DFT results

At the RPBE level, SrMnCoAs2 (I-4m2) (+1.6% biaxial strain in the (001) plane) shows a density of states within about 0.2 eV of the Fermi level of 0.560 states/eV per atom. At the GGA-PBE level, Nb3N2 (R-3m) shows a volume of 13 Å³/atom. According to MS2, Heusler Ni2CuSn has a density of states within about 0.2 eV of the Fermi level of 0.521 states/eV per atom and a mean Fermi velocity of 6.469 10⁵ m/s. At the PET-MAD-S 1.6 (machine-learned potential) level, rutile TiO2 (-3% biaxial strain in the (110) plane) shows an energy relative to the unstrained cell of 38.60 meV/atom and a mean in-plane stress, positive in tension of -21.40 GPa.